Q: What does r2SCAN give for a Zn atom (bonded to 4 O; 2.48 Å from the defect) at interstitial H (charge -1; as a hydroxyl; nearest metals Zn at 2.5 Å, Ga at 2.6 Å, Ga at 2.6 Å, Zn at 2.7 Å and In at 3.0 Å) in amorphous InGaZnO4 (remark: such values missed their lab check; a learned potential made the glass; it may ionize in a larger cell; metals trap two of the electrons, and in HSE06 such forms are almost never as stable as charge +1; includes a lasting rearrangement of the glass)?
A: The ⁶⁷Zn NMR quadrupolar coupling parameter C_Q is 19.3 MHz and the EFG asymmetry parameter η is 0.78.